First-principles data

Q: What does DFT (r2SCAN) give for SrCaAgGa (#38)?
A: The Sr 4d PDOS at E_F (states/eV/Sr atom) is 0.79, the Ca 3d PDOS at E_F (states/eV/Ca atom) is 0.68, the Ag 4d PDOS at E_F (states/eV/Ag atom) is 0.058, the Ga 4s PDOS at E_F (states/eV/Ga atom) is 0.021 and the Ga 4p PDOS at E_F (states/eV/Ga atom) is 1.25.

Task: estimate the r2SCAN+rVV10 result for 1T-RhTe2 (P-3m1).
Answer: Rh 4d PDOS at E_F (states/eV/Rh atom) 0.36, Te 5s PDOS at E_F (states/eV/Te atom) 0.015 and Te 5p PDOS at E_F (states/eV/Te atom) 0.57

Task: estimate the r2SCAN+rVV10 result for gallium bismuthide (GaBi) (#129).
Answer: Ga 4s PDOS at E_F (states/eV/Ga atom) 0.13, Ga 4p PDOS at E_F (states/eV/Ga atom) 0.25, Bi 6s PDOS at E_F (states/eV/Bi atom) 0.015 and Bi 6p PDOS at E_F (states/eV/Bi atom) 0.53

Q: What does DFT (r2SCAN) give for ordered Hf2In0.5Ga0.5P (#187)?
A: The Hf 5d PDOS at E_F (states/eV/Hf atom) is 0.50, the In 5s PDOS at E_F (states/eV/In atom) is 0.008, the In 5p PDOS at E_F (states/eV/In atom) is 0.13, the Ga 4s PDOS at E_F (states/eV/Ga atom) is 0.014, the Ga 4p PDOS at E_F (states/eV/Ga atom) is 0.25 and the P 3p PDOS at E_F (states/eV/P atom) is 0.031.

Q: What does DFT (r2SCAN) give for Ca2Pd4AgAs3 (#115)?
A: The Ca 3d PDOS at E_F (states/eV/Ca atom) is 0.30, the Pd 4d PDOS at E_F (states/eV/Pd atom) is 0.44, the Ag 4d PDOS at E_F (states/eV/Ag atom) is 0.075, the As 4s PDOS at E_F (states/eV/As atom) is 0.059 and the As 4p PDOS at E_F (states/eV/As atom) is 0.63.

Q: What does DFT (r2SCAN) give for CaLa3Pt3 (#148)?
A: The Ca 3d PDOS at E_F (states/eV/Ca atom) is 0.37, the La 5d PDOS at E_F (states/eV/La atom) is 0.95, the La 4f PDOS at E_F (states/eV/La atom) is 0.087 and the Pt 5d PDOS at E_F (states/eV/Pt atom) is 0.092.

Q: What does DFT (r2SCAN) give for La8RuAu2 (#12)?
A: The La 5d PDOS at E_F (states/eV/La atom) is 0.96, the La 4f PDOS at E_F (states/eV/La atom) is 0.10, the Ru 4d PDOS at E_F (states/eV/Ru atom) is 0.37 and the Au 5d PDOS at E_F (states/eV/Au atom) is 0.066.

Task: estimate the DFT (r2SCAN) result for YCu6Au6 (#71).
Answer: Y 4d PDOS at E_F (states/eV/Y atom) 0.58, Cu 3d PDOS at E_F (states/eV/Cu atom) 0.12 and Au 5d PDOS at E_F (states/eV/Au atom) 0.076

Task: estimate the DFT (r2SCAN) result for LaAgIn (P-62m).
Answer: La 5d PDOS at E_F (states/eV/La atom) 0.86, La 4f PDOS at E_F (states/eV/La atom) 0.074, Ag 4d PDOS at E_F (states/eV/Ag atom) 0.045, In 5s PDOS at E_F (states/eV/In atom) 0.024 and In 5p PDOS at E_F (states/eV/In atom) 0.45

Q: What does r2SCAN+rVV10 give for Ba3Au2Zn2Sb4 (#164)?
A: The Ba 5d PDOS at E_F (states/eV/Ba atom) is 0.023, the Au 5d PDOS at E_F (states/eV/Au atom) is 0.018, the Zn 3d PDOS at E_F (states/eV/Zn atom) is 0.00, the Sb 5s PDOS at E_F (states/eV/Sb atom) is 0.008 and the Sb 5p PDOS at E_F (states/eV/Sb atom) is 0.040.

Q: What does DFT (r2SCAN) give for CaNi4As2 (#166)?
A: The Ca 3d PDOS at E_F (states/eV/Ca atom) is 0.23, the Ni 3d PDOS at E_F (states/eV/Ni atom) is 0.80, the As 4s PDOS at E_F (states/eV/As atom) is 0.022 and the As 4p PDOS at E_F (states/eV/As atom) is 0.37.

Q: What does DFT (r2SCAN) give for Zr3Cu6Ga5 (#71)?
A: The Zr 4d PDOS at E_F (states/eV/Zr atom) is 0.83, the Cu 3d PDOS at E_F (states/eV/Cu atom) is 0.12, the Ga 4s PDOS at E_F (states/eV/Ga atom) is 0.028 and the Ga 4p PDOS at E_F (states/eV/Ga atom) is 0.29.

Task: estimate the DFT (r2SCAN) result for ScAgIn (#194).
Answer: Sc 3d PDOS at E_F (states/eV/Sc atom) 1.13, Ag 4d PDOS at E_F (states/eV/Ag atom) 0.080, In 5s PDOS at E_F (states/eV/In atom) 0.016 and In 5p PDOS at E_F (states/eV/In atom) 0.45

Q: What does DFT (r2SCAN) give for MgZn12 (I4/mmm)?
A: The Zn 3d PDOS at E_F (states/eV/Zn atom) is 0.007.

Task: estimate the DFT (r2SCAN) result for UOs2 (#194).
Answer: U 6d PDOS at E_F (states/eV/U atom) 0.38, U 5f PDOS at E_F (states/eV/U atom) 1.39 and Os 5d PDOS at E_F (states/eV/Os atom) 0.70

Q: What does DFT (r2SCAN) give for Sc3Zn2 (#123)?
A: The Sc 3d PDOS at E_F (states/eV/Sc atom) is 1.06 and the Zn 3d PDOS at E_F (states/eV/Zn atom) is 0.020.